DFT results

## D019 ZrNi3 in P63/mmc
DFT (r2SCAN) results
energy liberated by reaction with solid Al: 1.11 eV per Al atom
first-step aluminum uptake by weight of starting material: 15.1 %

## epsilon-NiIn
DFT (r2SCAN) results
energy liberated by reaction with solid Al: 1.13 eV per Al atom
first-step aluminum uptake by weight of starting material: 5.2 %

## ZrNbAl6 in Cmmm, no. 65
DFT (r2SCAN) results
energy liberated by reaction with solid Al: 0.00 eV per Al atom
first-step aluminum uptake by weight of starting material: 0.0 %

## NiCuAl3 in P3m1, no. 156
DFT (r2SCAN) results
energy liberated by reaction with solid Al: 0.00 eV per Al atom
first-step aluminum uptake by weight of starting material: 0.0 %